Calculated properties

According to BEEF-vdW, a rhodium-on-aluminum substitution (Rh(Al)) in purple plague (AuAl2) (Fm-3m) (1 out of 32) (remark: doubtful: it includes the strain energy of another functional's geometry) has a substitutional energy of 0.57 eV.

At the PET-OMat-S (machine-learned potential) level, a bismuth-on-tellurium substitution (Bi(Te)) in MgTe4Y2 (I4_1/amd) (1 out of 16) shows a substitutional energy of 2.32 eV.

According to r²SCAN, a nitrogen-on-oxygen substitution (N(O)) (next to 1 Si) in GeO8Si2Sn (P-4) (1 out of 16) has a substitutional energy of 4.93 eV.

According to LDA, a selenium-on-arsenic substitution (Se(As)) in Ag2AsS4Zn (I-4) (1 out of 4) (remark: doubtful: it includes the strain energy of another functional's geometry) has a substitutional energy of 1.16 eV.